Simulation summary

Task: estimate the DFT (r2SCAN) result for tetragonal SrMnSbF (space group #129).
Answer: Néel temperature 147 K, T_MFA 746 K, magnon energy bandwidth 86 meV and highest magnon speed 23 km s⁻¹

Task: estimate the r2SCAN+rVV10 result for SrPtSb (space group P-6m2).
Answer: luminous transmittance T_lum for a 10 nm thin film 52 %